TaPt (space group Pmma), +2% axial strain in the [001] direction
functional: MACE-MPA-0 (machine-learned potential)
mean atomic volume: 16.6 Å^3/atom

InGa3P3As (space group R3m), using the InGa3P3Sb cell parameters
functional: evGW0@r2SCAN
calculated direct gap E_g,dir: 0.916 eV

ordered Si0.5Ge0.5 (space group P-6m2)
functional: DFT-HSE06
calculated E_g: 0.94 eV
expt.: Si0.5Ge0.5 (alloy, amorphous): optical gap 1.43 eV (film, hydrogenated a-Si,Ge:H, about 50 at.% Ge, magnetron sputtered, Tauc plot)

ordered GaP0.6Sb0.4 (space group R3m)
functional: DFT-PBEsol
mean atomic volume: 23.3 Å^3/atom

ZnSb2S (space group R3m)
functional: HISS+SOC
calculated E_g: 1.02 eV

AgBiSnS4 (space group Imma)
functional: DFT-PBEsol
compression modulus: 63 GPa

HfMoS3Te (space group P3m1), +0.8% (0001) biaxial strain
functional: r2SCAN+rVV10
average DOS within approximately ±0.2 eV of the Fermi level: 0.311 states/eV per atom
ΔE vs. the undeformed cell: 1.838 meV atom⁻¹
average in-plane stress (σ_xx + σ_yy)/2 (tensile > 0): 1.661 GPa

Ga2AlP2Sb (space group I-4m2), under an applied pressure of 1.5 GPa
functional: PET-OMat-S (machine-learned potential)
mean κ_lat (T = 300 K): 16.98 W m⁻¹ K⁻¹
300 K lattice thermal conductivity (LTC) transverse to the c axis: 19.88 W m⁻¹ K⁻¹
isotopically pure lattice thermal conductivity κ_pure at 300 K, averaged over x, y and z: 17.25 W m⁻¹ K⁻¹

CaZn2In (space group Fm-3m)
functional: PET-OMAD-S (machine-learned potential)
Voigt–Reuss–Hill shear modulus: 23.44 GPa
VRH-averaged elastic modulus E: 60.98 GPa
second-order elastic constant C11: 70.84 GPa
second-order elastic constant C12: 41.16 GPa
second-order elastic constant C44: 31.84 GPa
Poisson's ratio (Hill): 0.301

full-Heusler Co2FeAl, +1.5% axial strain in the [111] direction
functional: EAM (force field)
ΔE vs. the undeformed cell: 1.971 meV atom⁻¹
uniaxial normal stress (compression negative): 3.355 GPa

ordered Mg0.8Hg0.2O (space group I4/m)
functional: mTASK
remark: doubtful
directionally averaged hole effective mass (harmonic mean): 1.806 m_e

Ba2ScAuO6 (space group Fm-3m)
functional: DFT-PBEsol
remark: doubtful
average electron effective mass: 0.53 m_e

Hf4TaW3Si4 (space group I-42m), -1.5% (001) biaxial strain
functional: DFT-PBEsol
lowest ω_opt(Γ) (< 0 if imaginary): -34.85 1/cm

Co2NbSi2 (space group I4/mmm), +1.6% biaxial strain in the (100) plane
functional: SCAN
average DOS within approximately ±0.2 eV of the Fermi level: 0.447 states/eV per atom

Rb2BaSrSb2 (space group P-4m2)
functional: DFT-PBEsol
elastic Debye temperature θ_D: 138.7 K

PdPt2Te3Se3 (space group R3)
functional: optB88-vdW
average DOS within approximately ±0.4 eV of the Fermi level: 0.395 states/eV per atom